Q: What does hybrid DFT (HSE06) give for an O vacancy near the interface of amorphous HfO2 on amorphous In3GaZn2O8 (5.5 Å into the amorphous HfO2 from interface 2, at a site bonded to 3 Hf) (remark: one site in one model; shallow levels aren't counted; a lower structure may be missing)?
A: The stable defect charge from VBM to CBM of amorphous In<sub>3</sub>GaZn<sub>2</sub>O<sub>8</sub> is 2 e.

Q: What does DFT (r2SCAN) give for an O vacancy near the interface of amorphous Al2O3 on amorphous In3GaZn2O8 (1.4 Å into the amorphous Al2O3 from interface 2, at a site bonded to 3 Al) (remark: one site in one model; shallow levels aren't counted; a nearby site is lower; a lower state of another sort isn't counted; includes a wider rearrangement of the stack; a lower structure may be missing)?
A: The stable defect charge from VBM to CBM of amorphous In<sub>3</sub>GaZn<sub>2</sub>O<sub>8</sub> is 2 e.